First-principles data

AsOBr3 (Pnma) by r²SCAN+rVV10 → volume 28.2 Å³/atom